DFT results

hydroxylated monoclinic HfO2(001) with 7.6 bridging OH per nm², recoil ejection of Hf from the surface, kick along the outward normal to the Hf atom, which has 6 Hf-O bonds to the surface and lies 1.70 Å below the highest atom, 1.06 nm² cell at 0 K, one trajectory after a recoil of 12.63 eV
functional: r2SCAN molecular dynamics
remark: may be off, as the trajectory didn't conserve energy well
angle of its flight from the normal (as the HfO(OH)2 comes clear): 17 degrees
kinetic energy of its lateral motion (as the HfO(OH)2 comes clear): 0.05 eV
kinetic energy of its rotation and vibration (as the HfO(OH)2 comes clear): 0.49 eV
kinetic energy of the slab (as the HfO(OH)2 comes clear): 2.06 eV
largest displacement in the slab (as the HfO(OH)2 comes clear): 2.43 Å

α-quartz SiO2 in P3221, Ga on Si's site next to S on O's site, charge +2, spin 1/2, about C1 symmetry, nucleus: O with 1 S at 1.58 Å and 1 Si at 1.74 Å, 1.58 Å from the atom with the most spin
functional: r2SCAN on HSE06 geometries
quadrupole coupling eQVzz/h of ¹⁷O: -9.80 MHz
net spin on the atom (in its Voronoi cell): 0.174 electrons